Calculated properties

The (110) surface of VPt4 in I4/m (8.7 Å film) was studied in PBEsol, where its γ_surf equals 2.5 J/m^2.
A neutral Te-on-Se antisite (site 2 of 3) in Ge8SSe3Te4 in Pm (32-atom cell, from the pure elements) was studied in HSE06 (remark: doubtful: it includes the strain energy of another functional's geometry), where its E_form equals 0.3 eV.